Task: estimate the HSE result for C on O's site next to Si on Hf's site in HfZrO4 (Pc) (polar orthorhombic phase, Hf and Zr in alternate (001) planes, charge +1, spin 1/2, on the O site with 2 Hf and 1 Zr at a mean 2.11 Å, about C1 symmetry, nucleus: O with 1 Si at 1.66 Å and 2 Zr at 2.10 to 2.20 Å, 2.76 Å from the atom with the most spin).
Answer: principal ¹⁷O hyperfine value (smallest in size) -7.90 MHz, principal ¹⁷O hyperfine value (middle in size) -8.01 MHz, principal ¹⁷O hyperfine value (largest in size) -20.5 MHz and core-polarization part of the isotropic ¹⁷O hyperfine coupling 3.06 MHz

Q: What does HSE give for the zinc-zinc pair (Zn_{Al}–Zn_{Al}) in sapphire (Al2O3) (charge -1, spin 1/2, about C1 symmetry, nucleus: O with 3 Al at 1.82 to 1.92 Å and 1 Zn at 1.95 Å, 2.65 Å from the atom with the most spin) (remark: HSE06, which gave the structure, may spread the hole too far)?
A: The principal ¹⁷O hyperfine value (smallest in size) is 1.32 MHz, the principal ¹⁷O hyperfine value (middle in size) is 1.47 MHz, the principal ¹⁷O hyperfine value (largest in size) is -14.6 MHz and the core-polarization part of the isotropic ¹⁷O hyperfine coupling is 4.14 MHz.

Task: estimate the HSE result for Al on Ga's site next to Ca on Ga's site in beta-Ga2O3 (C2/m) (charge +1, spin 1, on the Ga site with 6 O at a mean 2.00 Å and the Ga site with 6 O at a mean 2.00 Å, about C1 symmetry, nucleus: O with 1 Ga at 1.92 Å, 1 Al at 1.96 Å and 1 Ca at 2.31 Å, 3.71 Å from the atom with the most spin).
Answer: principal ¹⁷O hyperfine value (smallest in size) 36.0 MHz, principal ¹⁷O hyperfine value (middle in size) 37.1 MHz, principal ¹⁷O hyperfine value (largest in size) -150 MHz and core-polarization part of the isotropic ¹⁷O hyperfine coupling 52.5 MHz

Q: What does HSE give for the boron-boron pair (B_{Mg}–B_{Mg}) in B1 MgO (charge -1, spin 1/2, about C2v symmetry, nucleus: O with 5 Mg at 1.91 to 2.06 Å, 2.54 Å from the atom with the most spin, mean of 2 alike)?
A: The principal ¹⁷O hyperfine value (smallest in size) is -90.2 MHz, the principal ¹⁷O hyperfine value (middle in size) is -91.3 MHz, the principal ¹⁷O hyperfine value (largest in size) is -127 MHz and the core-polarization part of the isotropic ¹⁷O hyperfine coupling is 8.23 MHz.

Q: What does HSE give for the titanium-calcium pair (Ti_{Hf}–Ca_{Hf}) in monoclinic HfO2 (No. 14) (charge -1, spin 1/2, about C1 symmetry, nucleus: O with 1 Ti at 1.87 Å, 1 Hf at 2.12 Å and 1 Ca at 2.53 Å, 2.16 Å from the atom with the most spin) (remark: this charge is never the stable one)?
A: The principal ¹⁷O hyperfine value (smallest in size) is 12.3 MHz, the principal ¹⁷O hyperfine value (middle in size) is 14.3 MHz, the principal ¹⁷O hyperfine value (largest in size) is -180 MHz and the core-polarization part of the isotropic ¹⁷O hyperfine coupling is 56.4 MHz.

Q: What does HSE give for the sulfur-aluminum pair (S_{O}–Al_{Si}) in quartz (SiO2) (No. 154) (charge 0, spin 1/2, about C1 symmetry, nucleus: O with 1 Si at 1.59 Å and 1 Al at 1.69 Å, 3.01 Å from the atom with the most spin)?
A: The principal ¹⁷O hyperfine value (smallest in size) is 2.04 MHz, the principal ¹⁷O hyperfine value (middle in size) is 2.11 MHz, the principal ¹⁷O hyperfine value (largest in size) is -7.18 MHz and the core-polarization part of the isotropic ¹⁷O hyperfine coupling is 2.35 MHz.

Task: estimate the HSE result for the aluminum-aluminum pair (Al_{Ge}–Al_{Ge}) in rutile GeO2 (charge 0, spin 1, about Cs symmetry, nucleus: O with 3 Ge at 1.89 to 1.90 Å, 4.84 Å from the atom with the most spin, mean of 2 alike).
Answer: principal ¹⁷O hyperfine value (smallest in size) 0.90 MHz, principal ¹⁷O hyperfine value (middle in size) 1.24 MHz, principal ¹⁷O hyperfine value (largest in size) -6.52 MHz and core-polarization part of the isotropic ¹⁷O hyperfine coupling 1.98 MHz

Q: What does HSE give for the silicon-copper pair (Si_{Zn}–Cu_{Zn}) in zincite (ZnO) (charge +2, spin 1/2, about C1 symmetry, nucleus: O with 1 Cu at 1.89 Å and 3 Zn at 1.96 to 2.01 Å, 1.89 Å from the atom with the most spin)?
A: The principal ¹⁷O hyperfine value (smallest in size) is -21.7 MHz, the principal ¹⁷O hyperfine value (middle in size) is -21.8 MHz, the principal ¹⁷O hyperfine value (largest in size) is -73.0 MHz and the core-polarization part of the isotropic ¹⁷O hyperfine coupling is 13.6 MHz.

Task: estimate the HSE result for the nitrogen-hafnium pair (N_{O}–Hf_{La}) in hexagonal La2O3 (charge +1, spin 1/2, on the O site with 6 La at a mean 2.73 Å, about C1 symmetry, nucleus: O with 4 La at 2.36 to 2.48 Å, 4.88 Å from the atom with the most spin) (remark: this charge is never the stable one).
Answer: principal ¹⁷O hyperfine value (smallest in size) -2.69 MHz, principal ¹⁷O hyperfine value (middle in size) -2.72 MHz, principal ¹⁷O hyperfine value (largest in size) -8.78 MHz and core-polarization part of the isotropic ¹⁷O hyperfine coupling 1.64 MHz

Task: estimate the HSE result for the oxygen-germanium pair (O_{i}–Ge_{Y}) in cubic Y2O3 (charge 0, spin 1/2, on the Y site with 6 O at a mean 2.28 Å, about C1 symmetry, nucleus: O with 1 Ge at 1.75 Å and 3 Y at 2.43 to 3.03 Å, 2.19 Å from the atom with the most spin) (remark: this charge is never the stable one).
Answer: principal ¹⁷O hyperfine value (smallest in size) -88.0 MHz, principal ¹⁷O hyperfine value (middle in size) -88.5 MHz, principal ¹⁷O hyperfine value (largest in size) -156 MHz and core-polarization part of the isotropic ¹⁷O hyperfine coupling 18.1 MHz

Q: What does HSE give for ruthenium replacing titanium in antiferrodistortive SrTiO3 (charge +1, spin 3/2, about C1 symmetry, nucleus: O with 1 Ru at 1.91 Å, 1 Ti at 2.06 Å and 2 Sr at 2.68 Å, 1.91 Å from the atom with the most spin) (remark: some of the distortion may be the host's own)?
A: The principal ¹⁷O hyperfine value (smallest in size) is 6.10 MHz, the principal ¹⁷O hyperfine value (middle in size) is -8.45 MHz, the principal ¹⁷O hyperfine value (largest in size) is -8.86 MHz and the core-polarization part of the isotropic ¹⁷O hyperfine coupling is 6.93 MHz.

Q: What does HSE give for the yttrium-silicon pair (Y_{Hf}–Si_{Hf}) in zircon-type HfSiO4 (charge 0, spin 1/2, about Cs symmetry, nucleus: O with 1 Si at 1.70 Å and 1 Y at 2.50 Å, with the most spin) (remark: a lower, rearranged state exists)?
A: The principal ¹⁷O hyperfine value (smallest in size) is 84.2 MHz, the principal ¹⁷O hyperfine value (middle in size) is 85.1 MHz, the principal ¹⁷O hyperfine value (largest in size) is -303 MHz and the core-polarization part of the isotropic ¹⁷O hyperfine coupling is 108 MHz.